DFT results

DFT-r2SCAN gives a neutral nitrogen monovacancy in HfZrCN [I4̄m2, no. 119] (32 atoms per supercell) a density of electronic states g(E) within roughly 0.4 eV on either side of the Fermi level of 0.243 states/eV per atom. PBEsol+DMFT predicts that Ru₄Co₅ [I4/mmm, no. 139] has a highest long-lived on-site d-electron moment in the paramagnetic (PM) phase of 0.377 Bohr magnetons, a largest instantaneous d-electron local moment of 1.564 Bohr magnetons and a quasiparticle mass enhancement factor m*/mb of 1.579.